First-principles data

At the r²SCAN+SOC level, InAl4PSb4 (space group R3m, #160) shows an E_form of -0.28 eV atom⁻¹.

According to DFT (PBEsol), Sc3Rh2Ag (space group P4/mmm) has an E_form of -0.77 eV atom⁻¹.

At the DFT (PBEsol) level, BaSn2 (space group Pnma, #62) shows an E_form of -0.61 eV atom⁻¹.

According to DFT (LDA), MoW2Rh5 (space group Amm2) (remark: doubtful: it includes the strain energy of another functional's geometry) has an E_form of -0.24 eV atom⁻¹.